Relaxed structures from a DFT study of the aqueous cleavage of the Si-C bond of Si(OH)2F-CH3 (a cluster model of a low-k organosilicate) by water (helped by ethylenediamine); 3 further explicit waters

They can include metastable forms and fragments. Learned potentials proposed many of the starting structures.

The reactants' complex (3 C, 1 F, 21 H, 2 N, 6 O and 1 Si atoms, singlet), relaxed in B3LYP-D4 in a continuum of water:
34
pbc="F F F"
O -1.003 0.556 1.019
Si -2.173 -0.285 0.338
O -1.761 -0.76 -1.191
F -3.486 0.691 0.15
C -2.768 -1.764 1.275
O 0.306 -2.617 -1.217
N -0.2 1.005 -2.47
C 1.232 0.676 -2.535
C 1.937 0.815 -1.195
N 1.397 -0.089 -0.147
O -0.672 3.144 0.489
O 0.15 0.035 3.314
O 2.705 -0.252 2.404
H -0.52 -2.079 -1.231
H -1.175 -0.083 -1.694
H -3.138 -1.473 2.271
H -3.585 -2.276 0.741
H -1.946 -2.484 1.413
H 0.142 -3.306 -0.556
H 1.26 -1.054 -0.503
H -0.586 1.025 -3.416
H -0.332 1.948 -2.094
H 1.773 1.323 -3.247
H 1.332 -0.359 -2.898
H 1.862 1.845 -0.814
H 3.002 0.58 -1.328
H 2.028 -0.136 0.679
H 0.461 0.225 0.237
H -0.802 2.17 0.676
H 0.107 3.179 -0.084
H -0.22 -0.79 3.663
H -0.345 0.206 2.451
H 1.81 -0.144 2.819
H 3.209 0.528 2.682

The products' complex (3 C, 1 F, 21 H, 2 N, 6 O and 1 Si atoms, singlet), relaxed in B3LYP-D4 in a continuum of water:
34
pbc="F F F"
O 1.875 1.893 -0.053
Si 0.353 2.373 -0.397
O 0.296 2.913 -1.954
F 0.092 3.776 0.394
C 0.547 -0.431 -3.234
O -1.555 1.117 2.558
N 2.006 0.26 2.085
C 1.951 -1.204 1.955
C 0.579 -1.715 1.547
N 0.162 -1.258 0.196
O -2.78 0.407 -1.367
O -2.313 -2.225 -0.831
O -0.735 1.298 0.016
H 1.936 1.242 0.731
H 0.405 2.256 -2.658
H 0.753 -1.4 -3.711
H -0.42 -0.474 -2.713
H 0.515 0.355 -4.003
H -1.263 1.218 1.61
H 1.306 0.577 2.762
H 2.912 0.529 2.475
H 1.343 -0.204 -2.509
H 2.212 -1.713 2.899
H 2.697 -1.515 1.204
H 0.593 -2.813 1.542
H -0.194 -1.384 2.255
H 0.899 -1.426 -0.499
H -0.693 -1.761 -0.129
H -2.018 0.81 -0.848
H -2.254 1.776 2.674
H -2.929 -2.543 -0.153
H -2.594 -1.292 -1.019
H -0.101 -0.229 0.161
H -3.583 0.791 -0.986

An intermediate (3 C, 1 F, 21 H, 2 N, 6 O and 1 Si atoms, singlet), relaxed in B3LYP-D4 in a continuum of water:
34
pbc="F F F"
O 0.448 0.23 -1.084
Si -1.179 0.022 -1.5
O -2.343 0.945 -0.656
F -0.996 1.412 -2.592
C -1.603 -1.083 -2.963
O -1.447 -1.241 -0.256
N 1.759 -1.198 0.814
C 1.681 -0.681 2.187
C 0.408 -1.103 2.899
N -0.821 -0.536 2.284
O 2.301 0.409 -3.076
O 1.209 2.571 0.059
O -1.114 2.216 1.565
H 0.827 -0.374 -0.369
H -2.537 1.765 -1.133
H -0.977 -0.849 -3.838
H -1.505 -2.156 -2.738
H -2.651 -0.905 -3.26
H -1.012 -0.888 1.296
H -1.036 -2.085 -0.49
H 1.656 -2.217 0.814
H 2.69 -1.013 0.434
H 2.522 -1.029 2.813
H 1.74 0.419 2.15
H 0.446 -0.765 3.943
H 0.303 -2.198 2.896
H -0.27 2.463 1.121
H -1.645 -0.774 2.847
H 1.605 0.361 -2.374
H 1.878 0.886 -3.805
H 1.151 3.299 -0.577
H 0.952 1.759 -0.45
H -1.645 1.834 0.831
H -0.794 0.505 2.211
